Calculations on Cd6Zn4SeSTe8 (space group P1) (under biaxial strain of +0.5% in the (001) plane) with HSE06 yield a calculated direct band gap of 1.640 eV. With r²SCAN+rVV10, we obtain for GeFBr (space group P21/m) a calculated bandgap of 3.2 eV.